| Formula | Case | Method | Remark | Result |
|---|---|---|---|---|
| heavily doped GaAs (F-43m) with 3.12% substitution of Ga by Ti ([Ti] = 6.9×10²⁰ cm⁻³) | periodic impurity array (q = 0), undoped r2SCAN latt. params., site sym. -42m, w/o SOC | TASK on r2SCAN geometries | not checked against measurements; another form is close in energy, and other methods may prefer it | computed lowest majority-spin in-gap impurity band centre, E − E_VBM 0.60 eV; computed lower band edge of the lowest impurity band in the majority-spin channel inside the gap, above the valence-band top 0.54 eV; computed top of the lowest majority-spin impurity band in the gap above the valence band edge 0.63 eV; electron occupancy of the lowest spin-up (majority) impurity band in the gap 100 %; localisation on the Ti atom of the lowest majority-spin in-gap impurity band 80 %; share on Ti's neighbours of the lowest majority-spin impurity band in the gap 3 % |
| 4H-SiC (P63mc) doped with manganese to 3.0×10²¹ cm⁻³ (6.25% of the silicon sites) | periodic neutral impurity centers of 3m symmetry, pseudo-cubic site with a first shell of 4 C, pristine r2SCAN lattice vectors, non-SOC calculation | TASK on r2SCAN geometries | not checked against measurements; another form is close in energy, and other methods may prefer it | computed lowest majority-spin in-gap impurity band centre, E − E_VBM 0.90 eV; computed lower band edge of the lowest impurity band in the majority-spin channel inside the gap, above the valence-band top 0.35 eV; computed top of the lowest majority-spin impurity band in the gap above the valence band edge 1.54 eV; electron occupancy of the lowest spin-up (majority) impurity band in the gap 94 %; localisation on the Mn atom of the lowest majority-spin in-gap impurity band 53 %; share on Mn's neighbours of the lowest majority-spin impurity band in the gap 25 % |